Calculated properties

A (110)-oriented surface of Cs2F6NaTi in Fm-3m (12.3 Å film) was studied in r2SCAN, where its ionization potential equals 2.69 eV. A neutral Sr antisite on the Ba site in BaCuSr2 in R3m (28-atom cell, from the pure elements) was studied in PET-MAD-S 1.6 (machine-learned potential), where its ΔE_f equals -0.02 eV. WFe4Zn in F-43m was studied in HSE06, where its electronic density of states near the Fermi level (within about 0.4 eV) equals 0.416 states/eV per atom, its spin polarisation of the electronic states near the Fermi level equals 5.38 % and its largest atomic spin magnetic moment equals 2.753 Bohr magnetons. Within SevenNet-l3i5 (machine-learned potential), Cu5Ni2Pt4W in Cm (remark: doubtful: it relaxed to a cell whose proportions differ from the given one's by over 8%) is found to have a G_H of 54.28 GPa, a Hill Young's modulus E_H of 148.7 GPa, a highest Gamma-point phonon wavenumber of the calculated cell of 230.4 cm-1, a mixing enthalpy with respect to Cmmm WPt6Cu5 and Cmmm WNi6Cu5 of -27.17 meV/atom, a ν_VRH of 0.369 and a longitudinal sound velocity v_l (polycrystalline) of 4.248 km s⁻¹. A (100)-oriented surface of ordered Cd0.5Hg0.5S0.5Se0.5 in Pmn2_1 (4.2 Å film) was studied in PET-OMAD-S (machine-learned potential), where its E_surf equals 0.22 J/m^2. A two-dimensional structure of Pd2S3 in Pmmn (1 layer) was studied in HSE06+D3, where its electron affinity χ equals 4.24 eV. Mg substituting for K in KTaO3 (potassium tantalate) in Pm-3m (1 in 8) was studied in r2SCAN (remark: doubtful: the cell's symmetry or starting geometry may have kept it from a lower structure), where its unit-cell parameter a equals 3.984 Å, its mean distance between the dopant and its 12 nearest neighbours equals 2.739 Å and its atomic volume change ΔΩ/Ω_0 equals -0.457 %. Within r2SCAN, a (10-10)-oriented surface of NbV5 in P-3m1 (11.1 Å film) is found to have an average nearest-neighbor distance of 2.465 Å, a vertical distance between the film's topmost and bottommost nuclei of 9.630 Å and a closest atom–atom distance of 2.247 Å. A (100)-oriented surface of NbSbSi in P4/nmm (9.1 Å film) was studied in LDA, where its electronic density of states near the Fermi level (within about 0.2 eV) equals 0.568 states/eV per atom. Co4Cu5Ni4Ru in Pm was studied in r2SCAN, where its electronic density of states near the Fermi level (within about 0.4 eV) equals 0.826 states/eV per atom, its spin polarisation of the electronic states near the Fermi level equals -55.62 % and its largest atomic spin magnetic moment equals 1.965 Bohr magnetons. Within HSE06, O5RuW in Amm2 is found to have an electronic density of states near the Fermi level (within about 0.4 eV) of 0.157 states/eV per atom. Within PBEsol+DMFT, S substituting for N in B2LaNRh2 in I4/mmm (1 in 5) is found to have a largest paramagnetic-state d-shell local moment at long times of 0.035 Bohr magnetons and a maximum instantaneous local moment of a d shell of 1.232 Bohr magnetons. I substituting for Te (site 2 of 2) in a sheet of ordered MoS1.4Se0.2Te0.4 (16.7% I) was studied in WC (remark: doubtful), where its ionization potential equals 4.39 eV. Within optPBE-vdW, a neutral Tl-on-Pt antisite (11-fold site) in Pt5TlP in P4/mmm (28-atom cell) is found to have an electronic density of states near the Fermi level (within about 0.4 eV) of 0.344 states/eV per atom. ordered Mg0.125Cd0.125Hg0.75S in P-42m was studied in HSE06, where its unit-cell parameter a equals 5.885 Å and its lattice constant c equals 11.77 Å. Within PET-OMat-S (machine-learned potential), Al substituting for Ga in SrMgPd2Ga in I-4m2 (1 in 5) is found to have an energy of substitution of -0.10 eV.